First-principles data

Calculations on Mg+Mo co-substituted HfO2 with the tetragonal P42/nmc structure (cation-site fractions: 3.12% Mg, 3.12% Mo) (stress-free, one quasi-random Hf30MgMoO64 cell) with r2SCAN+rVV10 yield a Bader charge of Mg (average) of 1.77 e, a Bader charge of Hf (average) of 2.74 e, a Bader charge of Mo (average) of 2.81 e and a Bader charge of O (average) of -1.35 e.

With r2SCAN+rVV10, we obtain for polar orthorhombic (Pca21) HfO2 with Mg on 6.25% of the cation sites and compensating vacancies on 3.12% of the O sites (clamped to the polar phase's (111) plane at 0% biaxial strain, in its own lowest orientation, one quasi-random Hf30Mg2O62 cell) a Bader charge of Mg (average) of 1.77 e, a Bader charge of Hf (average) of 2.73 e and a Bader charge of O (average) of -1.38 e.